First-principles data

compound	space group	case	method	near-Fermi-level density of states (DOS, window half-width ≈ 0.4 eV) [states/eV per atom]
Ca3Pt2In3	P31m	Ir substituting for Pt, 1 in 6	r2SCAN	0.516
Ni3Ti-type Pd3Ti	-	-	optB86b-vdW	0.538
TaNb14Mo	P4/mmm	-	HSE06	1.123
zirconium nickel silicide (ZrNi2Si2)	P4/nmm, #129	-	r2SCAN	0.449
Hf-Pd-In compound HfPd2In	P4/mmm, #123	neutral In-on-Pd antisite (In_Pd), 32-atom cell	r2SCAN	0.396
Rh4InSe8	I-4m2	-	BEEF-vdW	0.575
Sc-Fe-Co compound Sc4FeCo3	I4/mmm, #139	-	HSE12s	0.303
yttrium palladium silicide (YPd5Si)	P4/mmm, #123	-	r2SCAN-L	0.176